DFT results

Crystal, Theory, Remark, Result
gaseous [Mo(OH)4]2, ωB97M-V//PBE0-D3(BJ), a ground state's spin is unsure, energy of the broken-symmetry singlet relative to the quintet 0.0 kJ/mol
gaseous OsO, r²SCAN-D4//PBE0-D3(BJ), spin-orbit coupling is treated only roughly; a ground state's spin is unsure, energy of the broken-symmetry singlet relative to the quintet 8.9 kJ/mol; relative energy of the triplet spin state with respect to the quintet 11.8 kJ/mol
gaseous [Mo(OiPr)4]2, ωB97M-V//PBE0-D3(BJ), a ground state's spin is unsure, energy of the broken-symmetry singlet relative to the quintet 13.7 kJ/mol
gaseous [MoCl4]2, ωB97M-V//PBE0-D3(BJ), a ground state's spin is unsure, energy of the broken-symmetry singlet relative to the quintet 1.6 kJ/mol